DFT results

[DFT-r2SCAN] Ir on Ti's site in amorphous Ru50Ti50, mean over sites (remark: not checked against measurements; a learned potential made the glass; only 1 site gave a value; sites were chosen for an easy hop of the host's atom): binding energy with an adjacent titanium vacancy, positive when binding is favorable = 0.11 eV, migration barrier into a neighboring Ti vacancy = 1.53 eV
[DFT-r2SCAN] Rh on Ti's site in amorphous Ti38B25N37, mean over sites (remark: not checked against measurements; a learned potential made the glass; some hops differ from the host atom's; sites were chosen for an easy hop of the host's atom): binding energy with an adjacent titanium vacancy, positive when binding is favorable = -0.39 eV, ΔQ relative to Ti self-diffusion (ΔE_m − E_b, vacancy mechanism, E_b > 0 for attraction) = 0.61 eV